Simulation summary

With TASK, we obtain for a near-interface Ge vacancy in SiO2/Si0.75Ge0.25(001) (Si0.75Ge0.25 pseudomorphic to Si) (4.7 Å into the Si0.75Ge0.25 from interface 2, at a site bonded to 1 Ge + 3 Si) (remark: one site in one model; one charge is only metastable; a nearby site is lower; a lower state of another sort isn't counted; the same calculation in HSE06 missed its lab check) a transition level above valence band of Si0.75Ge0.25 (+1/0) of -0.24 eV.